First-principles data

With PBE, we obtain for Pb2ScNbO6 in P4/mmm (remark: doubtful) a hole conductivity effective mass (directional harmonic mean) of 0.493 m0.
With SevenNet-0 (machine-learned potential), we obtain for LaScAl2O6 in Imm2 an atomic volume of 10.5 Å³/atom.
Calculations on TiWO5 in Pmn21 (-0.75% biaxial strain in the (100) plane) with PBE yield a hole conductivity effective mass (directional harmonic mean) of 2.246 m0, a strain energy per atom of 1.326 meV per atom and an average in-plane normal stress (+ tensile, − compressive) of -1.818 GPa.
With PET-MAD-S 1.6 (machine-learned potential), we obtain for orthorhombic ordered In0.5Ga0.5Se in I222, orthorhombic ((001) biaxial strain, ε_∥ = +2%, ε_⊥ = 0) a strain energy per atom of 4.815 meV per atom and an average in-plane normal stress (+ tensile, − compressive) of 1.396 GPa.
Calculations on monoclinic CaZrAl8 in C2/m, monoclinic with r2SCAN yield a formation energy per atom of -0.15 eV/atom.
Calculations on a two-dimensional crystal of cadmium(II) oxide (CdO) (same cell size and shape as SnO) with MACE-MPA-0 (machine-learned potential) yield a lowest optical-branch frequency at the BZ center (negative for an imaginary mode) of 78.09 cm⁻¹.
Calculations on Al2PAs in R3m with HSE06@PBE yield a computed E_g (direct) of 2.878 eV.
With PBEsol, we obtain for tetragonal RuIn3 in P4_2/mnm, tetragonal (uniaxially strained by +1.5% along [001]) an atomic volume of 22.2 Å³/atom.